Simulation summary

cesium silver chromium chloride (CsAg<sub>2</sub>CrCl<sub>8</sub>) (space group P-1) by r2SCAN+U+rVV10 shifted to the HSE06 gap => n(0) 2.15, ε<sub>∞</sub> 4.62, refractive index at 589 nm 1.79, long-wavelength birefringence 0.661, birefringence Δn at 589 nm 1.079, direct-transition absorption onset at α = 1 × 10⁴ cm⁻¹ 1.45 eV
Nb-Pd-Pt compound NbPdPt (space group Imm2) by r²SCAN => V<sub>zz</sub>(Nb) 3.57 ×10²¹ V/m², EFG asymmetry parameter η at the Nb site 0.94, magnitude of the Nb quadrupole coupling constant 27.6 MHz, highest ν<sub>NQR</sub>(Nb) 4.26 MHz, V<sub>zz</sub>(Pd) 4.02 ×10²¹ V/m², EFG asymmetry parameter η at the Pd site 0.39